crystal  space group  case  theory  result  observed
zircon LuVO$_{4}$  -  -  PBEsol  min. optical phonon freq. at Γ (imag. as negative) 93.14 cm-1; mean clamped-ion dielectric constant 4.494; polarization-averaged long-wavelength refractive index 2.120; optical birefringence (extraordinary minus ordinary) 0.195  -
Na2MgC2O6  R-3m  -  PBEsol  min. optical phonon freq. at Γ (imag. as negative) -145.5 cm-1; mean clamped-ion dielectric constant 2.496; polarization-averaged long-wavelength refractive index 1.580; optical birefringence (extraordinary minus ordinary) -0.164  Na2MgC2O6 (eitelite, R-3): refractive index = 1.6052 (at 589 nm, in the basal plane)
Ba2ZrTiN4  P4mm  -1.2% biaxial strain in the (001) plane  HSE06  min. optical phonon freq. at Γ (imag. as negative) 79.60 cm-1  -
Sr$_{2}$AuAl$_{7}$  P-4m2  -  MACE-MPA-0 (machine-learned potential)  min. optical phonon freq. at Γ (imag. as negative) 26.98 cm-1  -
cinnabar-type HgO  -  +4.5% equibiaxial strain in (11-20), other strain components zero  HSE06+D3(BJ)  min. optical phonon freq. at Γ (imag. as negative) 29.81 cm-1  -
GdCuOSe  P4/nmm  uniaxially strained by +1.5% along [100]  PBEsol  min. optical phonon freq. at Γ (imag. as negative) 57.18 cm-1  -
RbLiGeF$_{6}$  P312  in the unit cell of CsLiGeF$_{6}$  PBEsol  min. optical phonon freq. at Γ (imag. as negative) 50.08 cm-1; mean clamped-ion dielectric constant 1.874; polarization-averaged long-wavelength refractive index 1.369; optical birefringence (extraordinary minus ordinary) -0.005  -
BaSr$_{2}$CaSe$_{4}$  Cmmm  -  r2SCAN  min. optical phonon freq. at Γ (imag. as negative) 64.99 cm-1; mean clamped-ion dielectric constant 4.846; polarization-averaged long-wavelength refractive index 2.201  -
trigonal ordered ZrS0.5Se0.5Te  P3m1  uniaxial [11-20] strain of +1%, laterally clamped  rVV10  min. optical phonon freq. at Γ (imag. as negative) 23.08 cm-1  -
α-CF$_{4}$  C2/c  P = 4 GPa  LDA  min. optical phonon freq. at Γ (imag. as negative) 86.51 cm-1  -
Lu2CN2O2  P63/mmc  -  PBEsol  min. optical phonon freq. at Γ (imag. as negative) 16.40 cm-1; mean clamped-ion dielectric constant 4.249; polarization-averaged long-wavelength refractive index 2.061; optical birefringence (extraordinary minus ordinary) 0.335  -
HfW$_{3}$C$_{2}$As$_{2}$  P3m1  -  MACE-MPA-0 (machine-learned potential)  min. optical phonon freq. at Γ (imag. as negative) 51.55 cm-1  -